Computed values

InP (space group P42/mnm) by PET-OMat-S (machine-learned potential) -> frequency of the lowest Γ-point optical mode (negative values denote imaginary frequencies) 27.39 cm-1
PdRh2 (space group I4/mmm) by HSE06 -> frequency of the lowest Γ-point optical mode (negative values denote imaginary frequencies) 132.0 cm-1
Sc2TeS (space group R-3m) by PBEsol -> frequency of the lowest Γ-point optical mode (negative values denote imaginary frequencies) 135.7 cm-1, ab-plane electron-phonon resistivity at room temperature 40.70 uOhm cm, ρ_c (phonon-limited, 300 K) 206.5 uOhm cm, electron-phonon interaction constant lambda 0.322, mean free path of electrons at room temperature 8.703 nm
SrPbP (space group P4/nmm) by r2SCAN -> frequency of the lowest Γ-point optical mode (negative values denote imaginary frequencies) 40.60 cm-1
NbPtZn (space group P-6m2) by LDA -> frequency of the lowest Γ-point optical mode (negative values denote imaginary frequencies) 76.10 cm-1
CdZnTe2 (space group Pmm2) by HSE06 -> frequency of the lowest Γ-point optical mode (negative values denote imaginary frequencies) 29.50 cm-1
SnGe5 (space group Imm2), +1.5% biaxial strain parallel to (010) by PBEsol -> frequency of the lowest Γ-point optical mode (negative values denote imaginary frequencies) 60.30 cm-1
SrMgCd2Zn2 (space group P-3m1) by PBEsol -> frequency of the lowest Γ-point optical mode (negative values denote imaginary frequencies) 60.63 cm-1, ab-plane electron-phonon resistivity at room temperature 11.40 uOhm cm, ρ_c (phonon-limited, 300 K) 54.97 uOhm cm, electron-phonon interaction constant lambda 0.494, mean free path of electrons at room temperature 8.549 nm
Ba3HfTiSnO9 (space group P3m1) by PBEsol -> frequency of the lowest Γ-point optical mode (negative values denote imaginary frequencies) 89.38 cm-1, mean electronic dielectric constant ε_∞ 5.149, long-wavelength index of refraction (isotropic average) 2.269, refractive index difference n_e − n_o -0.012
HfZnCuAl (space group F-43m) by MACE-MPA-0 (machine-learned potential) -> frequency of the lowest Γ-point optical mode (negative values denote imaginary frequencies) 133.1 cm-1
In2BSb3 (space group I-4m2) by PBEsol -> frequency of the lowest Γ-point optical mode (negative values denote imaginary frequencies) 29.96 cm-1
SrCaCuGa (space group Amm2) by PET-OMat-S (machine-learned potential) -> frequency of the lowest Γ-point optical mode (negative values denote imaginary frequencies) 86.21 cm-1
ScHfS (space group P4/nmm) by PBEsol -> frequency of the lowest Γ-point optical mode (negative values denote imaginary frequencies) 77.18 cm-1
In4N3As (space group P3m1), uniaxially strained by -3.6% along [0001] by PET-OMat-S (machine-learned potential) -> frequency of the lowest Γ-point optical mode (negative values denote imaginary frequencies) 36.74 cm-1
Hf4InGa (space group C2/m) by r2SCAN (remark: doubtful: it relaxed to a cell whose proportions differ from the given one's by over 8%) -> frequency of the lowest Γ-point optical mode (negative values denote imaginary frequencies) 33.87 cm-1
Zr6CB5 (space group P4/mmm) by PBEsol -> frequency of the lowest Γ-point optical mode (negative values denote imaginary frequencies) 70.54 cm-1, ab-plane electron-phonon resistivity at room temperature 10.26 uOhm cm, ρ_c (phonon-limited, 300 K) 13.75 uOhm cm, electron-phonon interaction constant lambda 0.413, mean free path of electrons at room temperature 7.984 nm
La2Cu (space group R-3m) by PET-OMat-S (machine-learned potential) -> frequency of the lowest Γ-point optical mode (negative values denote imaginary frequencies) 52.91 cm-1
Sn2GeSi (space group C2) by HSE06 -> frequency of the lowest Γ-point optical mode (negative values denote imaginary frequencies) 59.99 cm-1
rhombohedral BaBiO3 (space group R-3), +0.75% biaxial strain parallel to (11-20) by r2SCAN (remark: doubtful: the cells may differ in a second way, such as a distortion that only some of them made, so their differences needn't come from the stated change) -> frequency of the lowest Γ-point optical mode (negative values denote imaginary frequencies) 54.11 cm-1
4H-Ge, +2.4% biaxial strain parallel to (11-20) by PET-MAD-S 1.6 (machine-learned potential) -> frequency of the lowest Γ-point optical mode (negative values denote imaginary frequencies) 48.58 cm-1
MgCdSnS3 (space group P3m1) by r2SCAN -> frequency of the lowest Γ-point optical mode (negative values denote imaginary frequencies) 56.15 cm-1
In4NAs2Bi (space group I-4) by HSE06 -> frequency of the lowest Γ-point optical mode (negative values denote imaginary frequencies) 46.00 cm-1
MgCd2ZnTe4 (space group R3m) by HSE03 -> frequency of the lowest Γ-point optical mode (negative values denote imaginary frequencies) 25.99 cm-1
Cd2MgS2Te (space group P3m1) by PBEsol+D3 -> frequency of the lowest Γ-point optical mode (negative values denote imaginary frequencies) 30.39 cm-1